Simulation summary

1. monoclinic InAl2N3 [Cm, monoclinic], ε_biax = +1.2% in the (010) plane: PBE calculated band gap 1.47 eV
2. GeSiO4 [Cmmm], on the lattice of SnSiO4: r2SCAN ⟨dNN⟩ 1.889 Å, mean Ge-site bond distance (CN = 6) 1.970 Å